DFT results

Within r2SCAN+SOC, a nanosheet of HfSeHBr (#160) (3 ML) (remark: doubtful) is found to have a work function φ of 6.27 eV.

Within DFT-PBEsol, ordered Zr0.6Ti0.4O (#12) is found to have an E_mix (ref. TiO and ZrO, both C2/m) of 30.62 meV per atom.

a (11-20)-oriented TlCdAsBr6 surface (#149) (slab thickness = 13.9 Å) was studied in DFT (r2SCAN), where its surface energy equals 0.08 J/m².

a (110)-oriented K2MnH6 surface (#225) (slab thickness = 8.6 Å) was studied in DFT (r2SCAN), where its electron affinity equals 2.85 eV.

a (10-10)-oriented Y2RhGa3 surface (#194) (slab thickness = 9.4 Å) was studied in vdW-DF2, where its work function φ equals 3.44 eV.

a (110)-oriented ordered In0.5Al0.5Bi surface (#122) (slab thickness = 7.0 Å) was studied in sX-LDA, where its calculated band-gap energy equals 0.19 eV.

a (010)-oriented YScO4 surface (#8) (slab thickness = 3.5 Å) was studied in hybrid DFT (HSE06), where its electron affinity equals 1.64 eV.

ZrSnS4 (C2/m) was studied in HISS (remark: doubtful: differences from other cells or methods may come from unequal k-meshes, smearings or other settings), where its me* equals 0.80 m_0.